PBEsol predicts that SrMgS2O8 (R-3) has a bulk modulus of 60 GPa.
PET-OMAD-S (machine-learned potential) gives LaAgPt2In2 (Cccm) a bulk modulus of 114 GPa.
PBEsol predicts that Zr4Ti2O3 (C2/m) has a bulk modulus of 176 GPa.
PET-OMat-S (machine-learned potential) predicts that CaCuAl (P-6m2) (remark: doubtful: it relaxed to a cell whose proportions differ from the given one's by over 8%) has a bulk modulus of 49 GPa.
PBEsol predicts that Mg3AgCu2 (P4/mmm) has a bulk modulus of 75 GPa.
PBEsol predicts that ZnTlAlSeTe3 (P1) has a bulk modulus of 32 GPa.
rVV10 gives Hf2ZrSSe5 (P3m1) a bulk modulus of 36 GPa.
PBEsol predicts that YAu4Sn (P6/mmm) has a bulk modulus of 109 GPa.